Computed values

zirconium nitride chloride, sheet, -1.5% uniaxial strain in its plane, at right angles to a shortest lattice vector; SevenNet-0 (machine-learned potential); frequency of the lowest Γ-point optical mode (negative values denote imaginary frequencies): 98.51 cm-1
Na2TaSbO6 in Fm-3m, at 12 GPa; PBEsol; frequency of the lowest Γ-point optical mode (negative values denote imaginary frequencies): -187.0 cm-1
ordered Mo0.75W0.25S2 in Imm2, -0.75% uniaxial strain along [001]; PBE; theoretical minimum direct band gap: 1.521 eV
Ga7PAs6 in R3; GFN1-xTB (tight binding); average volume per atom: 23.8 Å3/atom